one-shot HSE06 on r2SCAN+rVV10 orbitals and geometries predicts that a slab model of the orthorhombic Pca21 Hf₀.₅Zr₀.₅O₂ (100) surface (free-standing, 6 cation layers) (polar axis c, Hf and Zr in alternate planes, 1×2 cell, bare, doped with 1 Ce for Hf per 51 Å² cell, dopants in the outermost cation layer at the face with the lower vacuum level before doping) (remark: the same calculation in r2SCAN+rVV10 missed its lab check; the doped film is only metastable; includes a lasting rearrangement of the host) has a Ce segregation energy relative to the film center, negative when favorable of -0.891 eV per Ce.

one-shot HSE06 on r2SCAN+rVV10 orbitals and geometries predicts that a free-standing (100) film of 6 cation layers cut from polar orthorhombic (Pca21) HfO2 (polar axis c, 1×2 cell, bare, doped with 1 Ce for Hf per 51 Å² cell, dopants in the outermost cation layer) (remark: the same calculation in r2SCAN+rVV10 missed its lab check; includes a lasting rearrangement of the host) has a Ce segregation energy relative to the film center, negative when favorable of -0.983 eV per Ce.